Simulation summary

With DD-r2SCANH, we obtain for MgCd2S2Se (Imm2, orthorhombic) a calculated widest DOS gap near the Fermi level EF of 3.030 eV and a calculated electronic gap between occupied and empty levels of 3.030 eV.